Simulation summary

formula & space group & case & theory & result \\
\hline
V7CrGa4N4 & P63mc & - & PBEsol & energy of formation -0.8 eV/atom \\
Sc$_2$Mn$_3$Co & Cmcm, No. 63 & - & r2SCAN & energy of formation -0.2 eV/atom \\
YCoSi & P4/nmm, No. 129 & - & r2SCAN & net moment 0.0 μB/atom \\
ordered K$_{0.5}$Na$_{0.25}$Li$_{0.25}$NbO$_2$ & P$\bar{3}$m1, No. 164 & - & r2SCAN+rVV10 & net moment 0.0 μB/atom \\
ordered Hf$_{0.5}$Zr$_{0.5}$PtGe$_{0.5}$Si$_{0.5}$ & P2$_1$/m, No. 11 & - & r2SCAN+D4 & net moment 0.0 μB/atom \\
TiCu$_2$Au & Pmmn, No. 59 & - & r2SCAN & energy of formation -0.2 eV/atom \\
LiBe4P3 & Cm & (30-1) surface & r2SCAN & surface energy 0.6 J/m2 \\
Fe$_8$Ge & R$\bar{3}$, No. 148 & - & r2SCAN+rVV10 & largest atomic moment 2.76 μB; magnetisation 2.26 T; size of the spin polarisation at Fermi level 17 %; lead of parallel spins over the best other order 249 meV per magnetic atom \\
Rb$_3$Cu$_2$O$_5$ & Cmcm, No. 63 & - & r2SCAN+U & theoretical band gap 1.1 eV \\
TiV$_2$O$_4$ & Imma, No. 74 & - & r2SCAN+U & theoretical least direct gap 0.76 eV \\
CsCuHfS$_3$ & Pnma, No. 62 & (100) facet & r2SCAN & ionization energy 1.2 eV \\
Ga$_2$ZrO$_3$ & P2$_1$/c, No. 14 & - & r2SCAN & volume 13 Å³/atom \\